[r2SCAN-D4//ωB97X-D3(BJ)] gas-phase ion-pair formation e⁻ + WEtF5 → WEtF4⁺ + F⁻ + e⁻ (remark: not checked against measurements): thermodynamic threshold (T = 0 K) = 9.22 eV
[B2GP-PLYP-D3(BJ)//ωB97X-D3(BJ)] electron-impact cracking of ScCl₂ gas to ScCl⁺ + Cl + 2e⁻ (remark: not checked against measurements): thermodynamic threshold (T = 0 K) = 11.47 eV